the aqueous cleavage of the Si-O bond of Si(OH)3-OH by water, 6 further explicit waters, in pure water, associative path; ωB97M-V/C-PCM//B3LYP-D4 (remark: this method missed its lab check); Gibbs energy change ΔG for forming the prereaction complex from the separated reactants at 25 °C: 3.5 kJ/mol; G(first intermediate, adduct) − G(separated reactants) at 25 °C: 80.9 kJ/mol; ΔG(TS2, 2 H transfers) vs. separated reactants at 25 °C: 87.0 kJ/mol; Gibbs free energy change from the separated reactants to the second intermediate, an adduct, at 25 °C: 57.4 kJ/mol; Gibbs free energy of TS3 (Si-O bond cleavage) relative to the separated reactants at 25 °C: 56.2 kJ/mol; ΔGPC relative to isolated reactants (T = 25 °C): 8.7 kJ/mol